Simulation summary

Task: estimate the HSE06 ΔSCF on r²SCAN+rVV10 geometries result for an In atom (in C6H15InN; bonded to 2 C and N, and to O of the surface) of reacted (3-dimethylaminopropyl)dimethylindium (split into C6H15InN (on O) and CH3 (on In)) on bare non-crystalline InGaZnO4 (coverage 0.86 per nm²) (remark: its lab check passed, but had no case like this; one small patch, and a learned potential made the glass; its calibration, in a metal, may not carry over; other products may be lower).
Answer: core-level In 3d5/2 binding energy (from the vacuum level of the adsorbate-free surface, calibrated to one measured line) 450.44 eV